First-principles data

Formula & Symmetry & Case & Method & Result \\
\hline
Rh-Ni-Al compound Rh4NiAl5 & P4/mmm & - & r2SCAN & volume 13 Å³ per atom \\
TaCd12 & Im-3 & - & AM05 & density of states within about 0.4 eV of the Fermi level 0.418 states/eV per atom \\
ZrZn2Sb & I-4m2 & - & HSE06 & density of states within about 0.2 eV of the Fermi level 0.289 states/eV per atom; mean Fermi velocity 6.282 10⁵ m/s \\
Os-Fe-Ga-Sn compound Os2Fe4GaSn & Amm2 & (010) plane strained biaxially by -1.2% & rVV10 & net moment 1.1 μB per atom \\